crystal  symmetry  functional  hole-band spin splitting [meV]  valence-band linear Rashba/Dresselhaus spin-splitting coefficient [eV Å]  CB spin splitting [meV]  conduction-band spin-splitting coefficient α [eV Å]
CsFSTl2  P21/m  r2SCAN with spin–orbit coupling  0.00  0.00  0.00  0.00
C22H46N6S2  P-1  r2SCAN with spin–orbit coupling  0.00  0.00  0.00  0.00
rubidium magnesium scandium fluoride RbMgScF6  Imma  r2SCAN with spin–orbit coupling  0.00  0.00  0.00  0.00
B2LaO6Sc  R-3  r2SCAN with spin–orbit coupling  0.00  0.00  0.00  0.00